First-principles data

formula  system  theory  sum of As atomic spin populations [electrons]  sum of Ga atomic spin populations [electrons]  sum of V atomic spin populations [electrons]
zinc-blende GaAs  vanadium at the Ga position, net charge 0, total spin 1, approximate point group Td  HSE06 hybrid DFT  -0.24  0.05  2.20